Computed values

Hf2MgCaP4 [P4/mmm, No. 123], [110]–[001] shear strain: +2.25% | LDA (remark: doubtful) | electronic DOS in a window of about ±0.2 eV centered on the Fermi energy 0.235 states/eV per atom
TaSe2, sheet | LDA | electronic DOS in a window of about ±0.2 eV centered on the Fermi energy 0.795 states/eV per atom
Au2Na4CTe [Amm2, No. 38], cell parameters taken from Na4Au2CSe | revTPSS (remark: doubtful) | electronic DOS in a window of about ±0.2 eV centered on the Fermi energy 0.048 states/eV per atom
Al2TiRu [Fm-3m, No. 225] | PBE | electronic DOS in a window of about ±0.2 eV centered on the Fermi energy 0.986 states/eV per atom | avg. Fermi velocity v_F 2.512 10⁵ m/s | spin polarization P close to the Fermi level 61.74 % | highest spin magnetic moment among all atomic sites 0.349 Bohr magnetons
Li2Ag4O3 [P-3m1] | r2SCAN+D3(BJ) | electronic DOS in a window of about ±0.2 eV centered on the Fermi energy 0.451 states/eV per atom
RuCuBaAs2 [I-4m2, No. 119], ε_biax = +1.5% in the (001) plane | PBE | electronic DOS in a window of about ±0.2 eV centered on the Fermi energy 0.729 states/eV per atom | strain energy per atom 2.558 meV atom⁻¹ | average in-plane stress (tensile positive) 1.331 GPa
ordered Ta0.5Nb0.5C [Pmma, No. 51], cell parameters taken from TaNbN2 | PBEsol | electronic DOS in a window of about ±0.2 eV centered on the Fermi energy 0.493 states/eV per atom | G_Hill 155.6 GPa | Young's modulus (Voigt–Reuss–Hill average) 412.2 GPa | Hill-averaged Poisson ratio 0.325 | polycrystalline longitudinal sound velocity 7.113 km s⁻¹ | aggregate shear-wave velocity V_S 3.623 km s⁻¹
Al4Ni3 [C2/m, No. 12], ε_biax = +1.2% in the (100) plane | PBEsol | electronic DOS in a window of about ±0.2 eV centered on the Fermi energy 0.497 states/eV per atom | strain energy per atom 1.160 meV atom⁻¹ | average in-plane stress (tensile positive) 1.262 GPa
ordered Al0.5In1.5NAs [Pm, No. 6], ε_[100] = -2.25%, uniaxial | PBE+D2 | electronic DOS in a window of about ±0.2 eV centered on the Fermi energy 0.123 states/eV per atom
Zn3P2 [Pn-3m], on the lattice of Zn3As2 | SCAN (remark: doubtful) | electronic DOS in a window of about ±0.2 eV centered on the Fermi energy 0.100 states/eV per atom
L10 GaTi [P4/mmm, No. 123], ε_biax = -2.4% in the (001) plane | r2SCAN | electronic DOS in a window of about ±0.2 eV centered on the Fermi energy 0.614 states/eV per atom | avg. Fermi velocity v_F 4.633 10⁵ m/s | strain energy per atom 12.06 meV atom⁻¹ | average in-plane stress (tensile positive) -5.315 GPa
NbWSi [P-62m], on the lattice of NbMnSi | WC | electronic DOS in a window of about ±0.2 eV centered on the Fermi energy 0.369 states/eV per atom
AgAl [Pm], -1.5% biaxial strain in the (001) plane | r2SCAN | electronic DOS in a window of about ±0.2 eV centered on the Fermi energy 0.261 states/eV per atom | strain energy per atom 4.027 meV atom⁻¹ | average in-plane stress (tensile positive) -2.611 GPa
ordered GaTe0.5S0.5 [R-3m, No. 166] | revTPSS | electronic DOS in a window of about ±0.2 eV centered on the Fermi energy 0.436 states/eV per atom | avg. Fermi velocity v_F 8.231 10⁵ m/s
ZrTiN2 [P-3m1] | SCAN | electronic DOS in a window of about ±0.2 eV centered on the Fermi energy 0.382 states/eV per atom
BiSb [P63/mmc] | PBE (remark: doubtful) | electronic DOS in a window of about ±0.2 eV centered on the Fermi energy 0.435 states/eV per atom
Mo2ReS6 [Cm] | revTPSS | electronic DOS in a window of about ±0.2 eV centered on the Fermi energy 0.472 states/eV per atom
CsCl-type RuSi | LDA (remark: doubtful) | electronic DOS in a window of about ±0.2 eV centered on the Fermi energy 0.111 states/eV per atom
rock-salt SiC [Fm-3m] | PBEsol | electronic DOS in a window of about ±0.2 eV centered on the Fermi energy 0.139 states/eV per atom | structural energy difference relative to the R3m form 654.5 meV atom⁻¹
CuS [P42/mmc, No. 131], ε = +1% along [110], all other strain components zero | LDA | electronic DOS in a window of about ±0.2 eV centered on the Fermi energy 0.362 states/eV per atom | avg. Fermi velocity v_F 6.663 10⁵ m/s | strain energy per atom 0.443 meV atom⁻¹ | longitudinal stress in uniaxial tension (+) or compression (−) 0.777 GPa
C15 NbCr2 [Fd-3m], -2% biaxial strain in the (111) plane | PBEsol | electronic DOS in a window of about ±0.2 eV centered on the Fermi energy 1.039 states/eV per atom | strain energy per atom 11.76 meV atom⁻¹ | average in-plane stress (tensile positive) -7.223 GPa
CdZrNSb [P3m1] | MS2 (remark: doubtful) | electronic DOS in a window of about ±0.2 eV centered on the Fermi energy 0.063 states/eV per atom
cubic NbN | PBE (remark: doubtful) | electronic DOS in a window of about ±0.2 eV centered on the Fermi energy 0.459 states/eV per atom
ordered TiSi0.5Ge0.5 [Pmmm, No. 47], ε_biax = +1% in the (001) plane | LDA | electronic DOS in a window of about ±0.2 eV centered on the Fermi energy 0.556 states/eV per atom | average in-plane stress (tensile positive) 2.225 GPa
Cu2NI [P-4m2] | optB88-vdW | electronic DOS in a window of about ±0.2 eV centered on the Fermi energy 0.709 states/eV per atom | avg. Fermi velocity v_F 3.065 10⁵ m/s
CrNb2Se4 [C2/m, No. 12], ε_[100] = -1%, uniaxial | BLYP (remark: doubtful) | electronic DOS in a window of about ±0.2 eV centered on the Fermi energy 1.082 states/eV per atom | strain energy per atom 0.803 meV atom⁻¹ | longitudinal stress in uniaxial tension (+) or compression (−) -1.171 GPa
hcp Ru [P63/mmc], +2.25% biaxial strain in the (0001) plane, other dimensions held | r2SCAN | electronic DOS in a window of about ±0.2 eV centered on the Fermi energy 0.802 states/eV per atom | avg. Fermi velocity v_F 6.744 10⁵ m/s | strain energy per atom 30.51 meV atom⁻¹ | average in-plane stress (tensile positive) 15.61 GPa
Pd4GeSi3 [Pm], +1.2% biaxial strain in the (001) plane | PBEsol | electronic DOS in a window of about ±0.2 eV centered on the Fermi energy 0.235 states/eV per atom | strain energy per atom 2.858 meV atom⁻¹ | average in-plane stress (tensile positive) 2.577 GPa
Ga [Im-3m, No. 229] | WC | electronic DOS in a window of about ±0.2 eV centered on the Fermi energy 0.410 states/eV per atom
BC2As [Pmm2, No. 25], ε_biax = +2% in the (100) plane | r2SCAN | electronic DOS in a window of about ±0.2 eV centered on the Fermi energy 0.018 states/eV per atom
MoPtSe4 [P-3m1, No. 164] | optB88-vdW (remark: doubtful: the average over energy may be far from the value at the Fermi level itself, and can even change the other way) | electronic DOS in a window of about ±0.2 eV centered on the Fermi energy 0.270 states/eV per atom
Cd3SnSe2Te2 [C2/m, No. 12], cell parameters taken from SnGe3Se2Te2 | PBE | electronic DOS in a window of about ±0.2 eV centered on the Fermi energy 0.127 states/eV per atom